DFT results

We ran LAK on r2SCAN geometries on an O atom (bonded to 1 In, 1 Ga and 1 Zn; 3.28 Å from the defect) at an O vacancy (charge +2; the missing O was bonded to 3 In and 1 Zn; nearest metals In at 2.1 Å, Zn at 2.2 Å, In at 2.4 Å, In at 2.9 Å and Ga at 3.0 Å) in amorphous InGaZnO$_4$ (remark: such values missed their lab check; a learned potential made the glass) and found that its quadrupole coupling C_Q of ¹⁷O is 4.82 MHz.